Task: estimate the r2SCAN meta-GGA result for tetragonal Ga4AsSb3 [I-42m, no. 121].
Answer: bulk modulus B 57 GPa

Q: What does GGA-PBEsol give for LiZrCoSi [F-43m]?
A: The bulk modulus B is 152 GPa.

Task: estimate the PET-MAD-S 1.6 (machine-learned potential) result for monoclinic B5P3As2 [C2, no. 5].
Answer: bulk modulus B 155 GPa

Q: What does AM05+SOC give for B2 AlPt [Pm-3m, no. 221]?
A: The bulk modulus B is 203 GPa.

Task: estimate the HSE06 hybrid DFT result for cubic Ru3Ti [Pm-3m, no. 221].
Answer: bulk modulus B 283 GPa

Q: What does SevenNet-l3i5 (machine-learned potential) give for tetragonal ZnPt6Sc [P4/mmm, no. 123]?
A: The bulk modulus B is 203 GPa.

Q: What does r2SCAN meta-GGA give for trigonal W2MoTa3C3 [P3m1, no. 156]?
A: The bulk modulus B is 294 GPa.

Task: estimate the PET-MAD-S 1.6 (machine-learned potential) result for triclinic In2TlCsICl3 [P1, no. 1] (ordering with P1 symmetry, 45% of pairs unlike).
Answer: bulk modulus B 10 GPa

Task: estimate the GGA-PBEsol result for orthorhombic Ta2S5 [Cmmm, no. 65].
Answer: bulk modulus B 83 GPa

Task: estimate the r2SCAN meta-GGA result for orthorhombic ZrTe3Se [Ama2, no. 40].
Answer: bulk modulus B 31 GPa

Task: estimate the PET-MAD-S 1.6 (machine-learned potential) result for triclinic Hg2ZnAu2Y2 [P-1, no. 2] (ordering with P-1 symmetry, 75% of pairs unlike).
Answer: bulk modulus B 80 GPa

Q: What does MACE-MPA-0 (machine-learned potential) give for PdCdCu3 [C2/c]?
A: The bulk modulus B is 120 GPa.

Task: estimate the r2SCAN meta-GGA result for LaCe2SnO [P4/mmm] (remark: doubtful).
Answer: bulk modulus B 69 GPa

Task: estimate the SevenNet-l3i5 (machine-learned potential) result for hexagonal Ti2N2Se [P6_3/mmc, no. 194].
Answer: bulk modulus B 151 GPa

Task: estimate the HSE06 hybrid DFT result for Ba2CoNaN [P4/mmm].
Answer: bulk modulus B 45 GPa

Task: estimate the PET-OMat-S (machine-learned potential) result for rhombohedral Sc8Si4TeSe3 [R-3m, no. 166].
Answer: bulk modulus B 71 GPa